DFT results

Task: estimate the r2SCAN+U+rVV10 result for LiFeBr3 (space group Ama2).
Answer: electron effective mass parallel to the layers 2.3 mₑ, conduction-band density-of-states effective mass 3.0 mₑ, NC (300 K) 1.3e+20 cm^-3, energy offset of the next same-spin conduction band 0.15 eV, mh 5.8 mₑ and hole mass mh along the layers 5.1 mₑ

Q: What does r2SCAN+U+rVV10 give for V6O5F19 (space group P1)?
A: The electron effective mass parallel to the layers is 17 mₑ, the conduction-band density-of-states effective mass is 19 mₑ, the NC (300 K) is 2e+21 cm^-3, the energy offset of the next same-spin conduction band is 0.00 eV, the mh is 47 mₑ and the hole mass mh along the layers is 31 mₑ.

Task: estimate the r2SCAN+rVV10 result for CdC4N2H4Cl2 (space group C2/m).
Answer: electron effective mass parallel to the layers 2.7 mₑ, conduction-band density-of-states effective mass 2.0 mₑ, NC (300 K) 6.8e+19 cm^-3, splitting between the lowest and second-lowest conduction bands 1.10 eV, mh 1.8 mₑ and hole mass mh along the layers 1.3 mₑ

Task: estimate the r2SCAN+rVV10 result for TlHg3Cl7 (space group C2/m).
Answer: electron effective mass parallel to the layers 0.61 mₑ, conduction-band density-of-states effective mass 0.87 mₑ, NC (300 K) 2e+19 cm^-3, splitting between the lowest and second-lowest conduction bands 0.99 eV, mh 0.85 mₑ and hole mass mh along the layers 0.58 mₑ

Task: estimate the r2SCAN+rVV10 result for Cu2TiS3 (space group P21/m).
Answer: electron effective mass parallel to the layers 0.89 mₑ, conduction-band density-of-states effective mass 2.0 mₑ, NC (300 K) 7.1e+19 cm^-3, splitting between the lowest and second-lowest conduction bands 0.03 eV, mh 1.3 mₑ and hole mass mh along the layers 0.90 mₑ

Q: What does r2SCAN+rVV10 give for HfZrS6 (space group Pm)?
A: The electron effective mass parallel to the layers is 0.52 mₑ, the conduction-band density-of-states effective mass is 1.5 mₑ, the NC (300 K) is 4.4e+19 cm^-3, the splitting between the lowest and second-lowest conduction bands is 0.56 eV, the mh is 0.93 mₑ and the hole mass mh along the layers is 0.66 mₑ.

Task: estimate the r2SCAN+rVV10 result for Hg(NH2)Cl (space group Pmma).
Answer: electron effective mass parallel to the layers 0.53 mₑ, conduction-band density-of-states effective mass 0.58 mₑ, NC (300 K) 1.1e+19 cm^-3, splitting between the lowest and second-lowest conduction bands 2.13 eV, mh 1.1 mₑ and hole mass mh along the layers 1.0 mₑ

Q: What does r2SCAN+rVV10 give for Al4(P2S6)3 (space group C2)?
A: The electron effective mass parallel to the layers is 0.51 mₑ, the conduction-band density-of-states effective mass is 1.6 mₑ, the NC (300 K) is 5e+19 cm^-3, the splitting between the lowest and second-lowest conduction bands is 0.01 eV, the mh is 1.4 mₑ and the hole mass mh along the layers is 0.96 mₑ.

Q: What does r2SCAN+rVV10 give for (NH4)2Zn2P6O18·8H2O (space group P-1)?
A: The electron effective mass parallel to the layers is 0.51 mₑ, the conduction-band density-of-states effective mass is 0.51 mₑ, the NC (300 K) is 9.1e+18 cm^-3, the splitting between the lowest and second-lowest conduction bands is 1.68 eV, the mh is 9.4 mₑ and the hole mass mh along the layers is 14 mₑ.

Q: What does r2SCAN+rVV10 give for LuScS2Br2 (space group Pmm2)?
A: The electron effective mass parallel to the layers is 1.4 mₑ, the conduction-band density-of-states effective mass is 2.3 mₑ, the NC (300 K) is 8.9e+19 cm^-3, the splitting between the lowest and second-lowest conduction bands is 0.28 eV, the mh is 0.77 mₑ and the hole mass mh along the layers is 0.54 mₑ.

Task: estimate the r2SCAN+rVV10 result for Fe4Te3Se (space group P1).
Answer: electron effective mass parallel to the layers 3.2 mₑ, conduction-band density-of-states effective mass 5.3 mₑ, NC (300 K) 3e+20 cm^-3, energy offset of the next same-spin conduction band 0.03 eV, mh 5.9 mₑ and hole mass mh along the layers 4.1 mₑ

Task: estimate the r2SCAN+rVV10 result for HgTeI (space group C2/m).
Answer: electron effective mass parallel to the layers 0.19 mₑ, conduction-band density-of-states effective mass 0.31 mₑ, NC (300 K) 4.4e+18 cm^-3, splitting between the lowest and second-lowest conduction bands 0.63 eV, mh 0.45 mₑ and hole mass mh along the layers 0.34 mₑ